compound & symmetry & functional & result \\
\hline
KCdMnCl$_5$ & C2/c & r²SCAN+U+rVV10 & energy offset ΔE to the next same-spin valence band 0.03 eV \\
Ag$_6$AlSn & P4/mmm & r²SCAN & NN Ag–Ag separation 2.86 Å; minimum Ag–Al interatomic distance 2.86 Å; minimum Ag–Sn interatomic distance 2.92 Å \\
Na$_3$MgCo$_2$O$_6$ & C2 & r²SCAN+U & energy offset ΔE to the next same-spin valence band 0.03 eV \\
Ba$_3$MgZn$_3$ & Cmcm & r²SCAN & minimum Mg–Zn interatomic distance 2.81 Å; NN Zn–Zn separation 2.83 Å; minimum Ba–Zn interatomic distance 3.39 Å \\
NbRhGa$_2$ & P4/mmm & r²SCAN & V$_{zz}$ at the Ga nucleus -3.73 ×10²¹ V/m²; asymmetry parameter η of the Ga EFG tensor 0.00; magnitude of the Ga quadrupole coupling constant 15.4 MHz; highest Ga NQR frequency 7.71 MHz \\
CaAu$_2$Sn & P6$_3$/mmc & r²SCAN & σ$_{abs}$/V for a small spherical nanoparticle in water at λ = 400–700 nm 26 μm²/μm³; σ$_{abs}$/V for a small spherical nanoparticle in water at λ = 700–1350 nm 4.2 μm²/μm³ \\
BaNiSc$_2$S$_4$ & Cmcm & r²SCAN & modulus of rigidity (G) 45.1 GPa; modulus of elasticity 114 GPa; Poisson's ratio (μ) 0.27; density 4.28 g/cc; bulk modulus of elasticity 82.4 GPa; elastic anisotropy (universal index) 0.13 \\
Zn$_2$V$_3$O$_8$ & P6$_3$mc & r²SCAN + SOC & V orbital magnetic moment (spin quantization axis along c) -0.011 Bohr magnetons; orbital magnetic moment of vanadium with spins along the a axis -0.021 Bohr magnetons \\